First-principles data

BaCu2SnSe4 (space group Ama2) (-1.6% biaxial strain in the (100) plane) was studied in GGA-PBE, where its energy relative to the unstrained cell equals 2.558 meV/atom.
trigonal ordered In0.5Ga0.5N (space group No. 156) (+1.2% uniaxial strain along [1-100]) was studied in GGA-PBE, where its energy relative to the unstrained cell equals 1.104 meV/atom and its uniaxial stress, positive in tension equals 2.221 GPa.
Within PET-OMAD-S (machine-learned potential), a 2D sheet of stannous oxide (SnO) (+0.5% biaxial strain in its plane) (remark: doubtful: it relaxed to a cell whose proportions differ from the given one's by over 8%) is found to have an energy relative to the unstrained cell of 0.202 meV/atom and a mean in-plane stress, positive in tension of 0.197 N/m.
Within PET-MAD-S 1.6 (machine-learned potential), rhombohedral ordered AgTa0.5Nb0.5O3 (space group No. 146) (-3% biaxial strain in the (0001) plane) is found to have an energy relative to the unstrained cell of 18.92 meV/atom and a mean in-plane stress, positive in tension of -8.747 GPa.
stishovite (SiO2) (space group P42/mnm) (-3.6% uniaxial strain along [110], other dimensions held) was studied in BKS (force field), where its energy relative to the unstrained cell equals 25.10 meV/atom and its uniaxial stress, positive in tension equals -30.96 GPa.
A sheet of HfSnS2Se2 (-2% uniaxial strain in its plane, at right angles to a shortest lattice vector) was studied in r²SCAN, where its energy relative to the unstrained cell equals 3.266 meV/atom and its uniaxial stress, positive in tension equals -1.259 N/m.
Within EAM (force field), hcp Ru (space group P63/mmc) (+0.5% biaxial strain in the (0001) plane) is found to have an energy relative to the unstrained cell of 1.068 meV/atom and a mean in-plane stress, positive in tension of 2.083 GPa.
hcp Zn (space group P63/mmc) (-2% uniaxial strain along [0001]) was studied in r²SCAN (remark: doubtful), where its energy relative to the unstrained cell equals 2.575 meV/atom.
trigonal ordered Ta1.5Nb0.5VN3 (space group No. 150) (+0.8% biaxial strain in the (0001) plane) was studied in GGA-PBE, where its energy relative to the unstrained cell equals 2.768 meV/atom and its mean in-plane stress, positive in tension equals 5.096 GPa.
monoclinic indium monosulfide (InS) (space group No. 12) (+3% biaxial strain in the (010) plane) was studied in LDA, where its energy relative to the unstrained cell equals 12.76 meV/atom and its mean in-plane stress, positive in tension equals 2.953 GPa.
Within MEAM (force field), orthorhombic MnFe2Ni9 intermetallic (space group No. 65) (-1% biaxial strain in the (001) plane) is found to have an energy relative to the unstrained cell of 1.804 meV/atom and a mean in-plane stress, positive in tension of -2.600 GPa.
orthorhombic barium titanium oxide (BaTiO3) (space group No. 38) (+1% biaxial strain in the (001) plane, other dimensions held) was studied in PET-OMAD-S (machine-learned potential), where its energy relative to the unstrained cell equals 2.744 meV/atom and its mean in-plane stress, positive in tension equals 3.342 GPa.